Computed values

Compound  Symmetry  System  Method  Remark  Result
reaction Al(Me-amd)(CH3)2* → Al(Me-amd)(CH3)* + CH3* on Ru(10-11)  -  Me-amd: N,N'-dimethylacetamidinate  rev-vdW-DF2  this method missed its lab check; the saddle is mainly another motion than the bond's breaking  activation energy from the adsorbed reactant 0.06 eV; saddle-point energy with respect to the gaseous reactant -3.05 eV
polar orthorhombic hafnium oxide  Pca2$_{1}$  C$_{i}$, in the growth that favours it most, with chemical potentials relative to the elements of 0 eV for C  r2SCAN with HSE06 band edges  a lower state may be missing; not checked against measurements  charge-state +3 formation energy (E$_{F}$ at the VB maximum) -2.41 eV; charge-state +2 formation energy (E$_{F}$ at the VB maximum) -0.19 eV; charge-state +1 formation energy (E$_{F}$ at the VB maximum) 2.89 eV; charge-state 0 formation energy (E$_{F}$ at the VB maximum) 6.11 eV; charge-state -1 formation energy (E$_{F}$ at the VB maximum) 9.66 eV; charge-state -2 formation energy (E$_{F}$ at the VB maximum) 13.47 eV